RPBE on r2SCAN+rVV10 geometries predicts that single Na atom on freestanding monolayer 1H-MoTe₂ with an O_Te substitutional defect in the upper face (remark: the same calculation in r2SCAN+rVV10 missed its lab check) has a depth of the deepest binding site below the free-atom energy (positive if bound) of 1.17 eV and an energy of the lowest-energy site referenced to the adatom on the pristine sheet of -0.64 eV.
r2SCAN+rVV10 gives Rh adatom on free-standing graphene with a divacancy having 4 edge C atoms substituted by N (remark: this method missed its lab check) a depth of the deepest binding site below the free-atom energy (positive if bound) of 7.25 eV, a lowest-energy-site energy with respect to bulk rhodium of -1.46 eV and an energy of the lowest-energy site referenced to the adatom on the pristine sheet of -5.86 eV.
r2SCAN+rVV10 gives a single Ag atom on freestanding graphene containing a 21.8° tilt grain boundary composed of 5-7 rings (remark: this method missed its lab check) a depth of the deepest binding site below the free-atom energy (positive if bound) of 0.36 eV, a relative energy of the permeation transition state (reference: isolated atom) of 7.34 eV, a lowest-energy-site energy with respect to bulk silver of 2.80 eV, a formation energy of the pass-through transition state, referenced to bulk Ag of 10.50 eV, an energy of the lowest-energy site referenced to the adatom on the pristine sheet of -0.09 eV and a saddle-point energy for permeation through the sheet, relative to an adatom on the pristine sheet of 7.61 eV.
PBEsol on rescaled r2SCAN geometries gives the O–O complex, with each O sitting off-centre in its own Ni vacancy, in cubic nickel monoaluminide (space group Pm3̄m) (structure type: CsCl, supercell size: 108 sites) (remark: not checked against measurements; may include binding to the vacancy beside O; the two sharing one site, which wasn't tried, may be lower; the interaction reaches far, so further shells and periodic images may matter) an E_b of the most stable configuration found (E_b > 0 for attraction) of 1.196 eV.
RPBE on r2SCAN+rVV10 geometries predicts that one Ti atom on free-standing monolayer 1H-MoS₂ with O substituting both S atoms of one column (remark: the same calculation in r2SCAN+rVV10 missed its lab check; a lower state that displaces an atom of the sheet isn't counted) has a depth of the deepest binding site below the free-atom energy (positive if bound) of 3.02 eV and an energy of the lowest-energy site referenced to the adatom on the pristine sheet of -0.94 eV.
RPBE on r2SCAN+rVV10 geometries predicts that isolated Nb atom on a suspended pristine 1T-TiS₂ monolayer (remark: the same calculation in r2SCAN+rVV10 missed its lab check; a lower state that displaces an atom of the sheet isn't counted) has a depth of the deepest binding site below the free-atom energy (positive if bound) of 5.98 eV.
r2SCAN+rVV10 predicts that Hf adatom on free-standing graphene with a divacancy having 4 edge C atoms substituted by N (remark: this method missed its lab check) has a depth of the deepest binding site below the free-atom energy (positive if bound) of 9.51 eV, a relative energy of the permeation transition state (reference: isolated atom) of -8.16 eV, a lowest-energy-site energy with respect to bulk hafnium of -2.83 eV, a formation energy of the pass-through transition state, referenced to bulk Hf of -1.47 eV, an energy of the lowest-energy site referenced to the adatom on the pristine sheet of -7.88 eV and a saddle-point energy for permeation through the sheet, relative to an adatom on the pristine sheet of -6.52 eV.
HSE06+rVV10 on r2SCAN+rVV10 geometries gives individual Re atom on a free-standing 1H-MoSe₂ membrane with a single-atom Mo vacancy (remark: the same calculation in r2SCAN+rVV10 missed its lab check; a second code binds it more weakly) a depth of the deepest binding site below the free-atom energy (positive if bound) of 12.40 eV.
rev-vdW-DF2 on r2SCAN+rVV10 geometries predicts that one Bi atom on free-standing pristine graphene (remark: the same calculation in r2SCAN+rVV10 missed its lab check) has a depth of the deepest binding site below the free-atom energy (positive if bound) of 0.18 eV and a relative energy of the permeation transition state (reference: isolated atom) of 12.95 eV.
RPBE on r2SCAN+rVV10 geometries predicts that one Bi atom on free-standing monolayer 1H-MoS2 with Re in place of one Mo (remark: the same calculation in r2SCAN+rVV10 missed its lab check) has a depth of the deepest binding site below the free-atom energy (positive if bound) of -0.03 eV, a relative energy of the permeation transition state (reference: isolated atom) of 6.92 eV, an energy of the lowest-energy site referenced to the adatom on the pristine sheet of -0.02 eV and a saddle-point energy for permeation through the sheet, relative to an adatom on the pristine sheet of 6.87 eV.
RPBE on r2SCAN+rVV10 geometries predicts that one Ag atom on free-standing monolayer 1H-WS2 with two neighbouring empty S columns (remark: the same calculation in r2SCAN+rVV10 missed its lab check) has a depth of the deepest binding site below the free-atom energy (positive if bound) of 1.56 eV, a relative energy of the permeation transition state (reference: isolated atom) of 2.39 eV, an energy of the lowest-energy site referenced to the adatom on the pristine sheet of -1.53 eV and a saddle-point energy for permeation through the sheet, relative to an adatom on the pristine sheet of 2.42 eV.
r2SCAN+rVV10 gives one Ga atom on free-standing monolayer h-BN with a 21.8° tilt boundary of pentagons and heptagons, with B-B bonds (remark: this method missed its lab check) a depth of the deepest binding site below the free-atom energy (positive if bound) of 1.07 eV, a relative energy of the permeation transition state (reference: isolated atom) of 3.50 eV, a lowest-energy-site energy with respect to bulk gallium of 1.96 eV, a formation energy of the pass-through transition state, referenced to bulk Ga of 6.53 eV, an energy of the lowest-energy site referenced to the adatom on the pristine sheet of -0.75 eV and a saddle-point energy for permeation through the sheet, relative to an adatom on the pristine sheet of 3.82 eV.
rev-vdW-DF2 on r2SCAN+rVV10 geometries predicts that single Pd atom on free-standing ML 1H-WSe₂ with a pair of nearest-neighbour vacant Se columns (remark: the same calculation in r2SCAN+rVV10 missed its lab check) has a depth of the deepest binding site below the free-atom energy (positive if bound) of 4.06 eV, a relative energy of the permeation transition state (reference: isolated atom) of -2.52 eV, an energy of the lowest-energy site referenced to the adatom on the pristine sheet of -2.10 eV and a saddle-point energy for permeation through the sheet, relative to an adatom on the pristine sheet of -0.56 eV.
rev-vdW-DF2 on r2SCAN+rVV10 geometries gives one Pt atom on free-standing graphene with a divacancy rebuilt as three pentagons and three heptagons (remark: the same calculation in r2SCAN+rVV10 missed its lab check) a depth of the deepest binding site below the free-atom energy (positive if bound) of 2.74 eV, a relative energy of the permeation transition state (reference: isolated atom) of 0.30 eV, an energy of the lowest-energy site referenced to the adatom on the pristine sheet of -0.89 eV and a saddle-point energy for permeation through the sheet, relative to an adatom on the pristine sheet of 2.16 eV.
PBEsol on rescaled r2SCAN geometries gives the Cu_Ir + C_i defect complex in cubic iridium (space group Fm3̄m) (separated by 2.04 Å, 4 host atoms adjacent to both, 5 Ir around C, 108-site supercell) (remark: not checked against measurements) a binding energy of the complex (positive if association is favoured) of 0.389 eV.
rev-vdW-DF2 on r2SCAN+rVV10 geometries gives lone bismuth atom on a free-standing one-layer 1T-TiS₂ membrane with one missing S atom in the top face (remark: the same calculation in r2SCAN+rVV10 missed its lab check) a depth of the deepest binding site below the free-atom energy (positive if bound) of 2.53 eV, a relative energy of the permeation transition state (reference: isolated atom) of 0.55 eV, an energy of the lowest-energy site referenced to the adatom on the pristine sheet of -0.78 eV and a saddle-point energy for permeation through the sheet, relative to an adatom on the pristine sheet of 2.30 eV.
DFT (r2SCAN) predicts that a pair of substitutional Mg and S atoms on the Cu sublattice of cubic copper (space group Fm3̄m) (supercell with 108 lattice sites) (remark: this method missed its lab check on indium's pairs in Cu and Ag) has an E_b of the most stable configuration found (E_b > 0 for attraction) of 0.187 eV.
RPBE on rev-vdW-DF2 geometries gives one Sb atom on free-standing monolayer 1H-NbS2 with one S vacancy in the upper face (remark: the same calculation in r2SCAN+rVV10 missed its lab check) a depth of the deepest binding site below the free-atom energy (positive if bound) of 2.14 eV, a relative energy of the permeation transition state (reference: isolated atom) of 1.96 eV, an energy of the lowest-energy site referenced to the adatom on the pristine sheet of -0.10 eV and a saddle-point energy for permeation through the sheet, relative to an adatom on the pristine sheet of 4.00 eV.
RPBE on r2SCAN+rVV10 geometries gives one Co atom on free-standing intact monolayer h-BN under 6% biaxial tension (remark: the same calculation in r2SCAN+rVV10 missed its lab check) a depth of the deepest binding site below the free-atom energy (positive if bound) of 0.27 eV and a relative energy of the permeation transition state (reference: isolated atom) of 2.07 eV.
HSE06+rVV10 on r2SCAN+rVV10 geometries predicts that one Mo atom on free-standing monolayer 1H-MoS2 with one S vacancy in the upper face, at 6% biaxial tension (remark: the same calculation in r2SCAN+rVV10 missed its lab check) has a depth of the deepest binding site below the free-atom energy (positive if bound) of 4.61 eV, a relative energy of the permeation transition state (reference: isolated atom) of -3.73 eV, an energy of the lowest-energy site referenced to the adatom on the pristine sheet of -2.23 eV and a saddle-point energy for permeation through the sheet, relative to an adatom on the pristine sheet of -1.35 eV.
rev-vdW-DF2 on r2SCAN+rVV10 geometries predicts that one Ni atom on free-standing monolayer 1H-MoS₂ with one S vacancy in the top face, under 2% biaxial tensile strain (remark: the same calculation in r2SCAN+rVV10 missed its lab check) has a depth of the deepest binding site below the free-atom energy (positive if bound) of 4.52 eV, a relative energy of the permeation transition state (reference: isolated atom) of -1.32 eV, an energy of the lowest-energy site referenced to the adatom on the pristine sheet of -1.02 eV and a saddle-point energy for permeation through the sheet, relative to an adatom on the pristine sheet of 2.18 eV.
rev-vdW-DF2 on r2SCAN+rVV10 geometries predicts that one Ca atom on free-standing pristine monolayer 1T-TiS2 (remark: the same calculation in r2SCAN+rVV10 missed its lab check) has a depth of the deepest binding site below the free-atom energy (positive if bound) of 4.60 eV and a relative energy of the permeation transition state (reference: isolated atom) of -0.34 eV.
r2SCAN+rVV10 gives Sb adatom on free-standing graphene with a divacancy having 4 edge C atoms substituted by O (remark: this method missed its lab check) a depth of the deepest binding site below the free-atom energy (positive if bound) of 0.18 eV, a relative energy of the permeation transition state (reference: isolated atom) of 1.51 eV, a lowest-energy-site energy with respect to bulk antimony of 2.61 eV, a formation energy of the pass-through transition state, referenced to bulk Sb of 4.30 eV, an energy of the lowest-energy site referenced to the adatom on the pristine sheet of -0.02 eV and a saddle-point energy for permeation through the sheet, relative to an adatom on the pristine sheet of 1.68 eV.
HSE06+rVV10 on r2SCAN+rVV10 geometries gives Li adatom on free-standing graphene with a divacancy having 4 edge C atoms substituted by N (remark: the same calculation in r2SCAN+rVV10 missed its lab check) a depth of the deepest binding site below the free-atom energy (positive if bound) of 5.29 eV and an energy of the lowest-energy site referenced to the adatom on the pristine sheet of -3.97 eV.